| Compound | Symmetry | System | Functional | Remark | Surface energy [J/m²] |
|---|---|---|---|---|---|
| Sc7Hf2TaN10 | P2/m, monoclinic | (10-2)-oriented surface | r2SCAN meta-GGA | - | 1.74 |
| Ag2CuAsSe2S2 | Pmn21 | (110) surface | r2SCAN+rVV10 | perhaps lowered by a distortion | 0.33 |
| LiSr6Mg23 | Fm-3m, cubic | (311)-oriented surface | r2SCAN meta-GGA | - | 0.67 |
| Ga2Al3P3Se3 | Pmc21 | (010) surface | r2SCAN meta-GGA | - | 0.52 |
| Pt3TiO8 | R-3m, rhombohedral | (0001)-oriented surface | r2SCAN+rVV10 | - | 0.23 |
| Ca3AlSb3 | Pnma | (102) surface | r2SCAN meta-GGA | - | 0.61 |
| Mg2Ti3Rh2AuIn3 | I-4m2 | (001) surface | r2SCAN meta-GGA | may be polar | 1.51 |
| LaY3Rh3PtSbTe3 | Amm2, orthorhombic | (010)-oriented surface | r2SCAN+rVV10 | - | 1.32 |
| Sc3SnN | Pm-3m, cubic | (310)-oriented surface | DFT (PBEsol) | - | 1.58 |
| LaNiRuP2 | I-4m2, tetragonal | (105)-oriented surface | r2SCAN meta-GGA | - | 1.11 |
| SiBCP | P3m1, trigonal | (20-21)-oriented surface | r2SCAN meta-GGA | may be polar | 2.58 |
| RbSr2BiO5 | Immm, orthorhombic | (011)-oriented surface, alternative slab cut | r2SCAN meta-GGA | may be polar | 0.96 |
| Tl2SrTiSe4 | P21212, orthorhombic | (011)-oriented surface | r2SCAN+rVV10 | - | 0.32 |
| Co7Pt6 | R-3m, rhombohedral | (10-11)-oriented surface | r2SCAN meta-GGA | - | 1.94 |
| InSn | P4/mmm, tetragonal | (210)-oriented surface | r2SCAN+rVV10 | perhaps lowered by a distortion | 0.46 |
| Cs2BeGeTe4 | Fddd, orthorhombic | (001)-oriented surface | r2SCAN+rVV10 | - | 0.14 |
| LiGe | P4/mmm, tetragonal | (112)-oriented surface | r2SCAN meta-GGA | - | 0.58 |
| Ca2PtInGaAs3 | P-6m2, hexagonal | (11-23)-oriented surface | r2SCAN+rVV10 | - | 0.99 |
| LuCu6Ta7O22 | C2, monoclinic | (021)-oriented surface | r2SCAN+U | - | 1.25 |
| LiNbO3-type ZnSnO3 | R3c, rhombohedral | (11-20)-oriented surface | r2SCAN meta-GGA | - | 1.57 |
| BiMo3Te3 | Imma, orthorhombic | (103)-oriented surface | r2SCAN+rVV10 | - | 0.26 |
| Ba3CdTi4O12 | Im-3m, cubic | (310)-oriented surface | r2SCAN meta-GGA | - | 1.03 |
| Hg | Im-3m, cubic | (110)-oriented surface | r2SCAN meta-GGA | - | 0.23 |
| Ba3SrSc2Ta2O12 | Pn-3m, cubic | (110)-oriented surface | r2SCAN meta-GGA | - | 1.55 |